First-principles data

Q: What does transition-state theory on rev-vdW-DF2//r2SCAN+rVV10 give for the reaction C8H18O3P* + H2O → OctPO3H2 + OH* at a full inhibitor layer of octylphosphonic acid (bound by OctPO3H2 + OH* → PC8H17O3* + H* + H2O; 5.0 per nm²) on amorphous HfO2 with 6.7 OH per nm² (1.19 nm² cell, gas at 10 Pa) (remark: r2SCAN+rVV10 missed its lab check on layers' densities and losses; one patch of a glass that a learned potential made; other bonds change too; with estimated vibrations)?
A: The E_A (Arrhenius) for volatile product desorption at 250 °C is 1.23 eV and the log10 of the first-order rate constant for desorption of the gaseous product in s⁻¹ at 250 °C is 10.5.

Task: estimate the transition-state theory on rev-vdW-DF2//r2SCAN+rVV10 result for the reaction Co(C5H5)* + H2 → CoH* + CpH on methylated amorphous SiO2 (a model of SiOCH), with 2.8 Si-CH3 and 1.4 OH per nm², carrying the product of O-H* + CoCp2 → O-Co(C5H5)* + CpH (1.45 nm² periodic slab, gas held at 10 Pa) (remark: not checked against measurements; one patch of a glass that a learned potential made; the precursor's own reaction is doubtful; the slab may have a lower form).
Answer: E_A (Arrhenius) for volatile product desorption at 250 °C 2.02 eV and log10 of the first-order rate constant for desorption of the gaseous product in s⁻¹ at 250 °C -1.2